HSE06 ΔSCF on r2SCAN+rVV10 geometries gives a C atom (in C2H5F4W; bonded to 2 H, C and W) of the adsorbed product of the step O-WF5* + BEt3 → O-WEtF4* + BEt2F (earlier: WF6 binds at O-H and loses F as HF) on α-cristobalite SiO2(101) slab with single (Q3) silanols at a coverage of 4.9 nm⁻² (surface coverage 0.61 nm⁻²) (remark: not checked against measurements; the product may have lower forms) a core-level C 1s binding-energy shift (relative to C bonded to 3 H and C in gaseous BEt3) of -0.20 eV.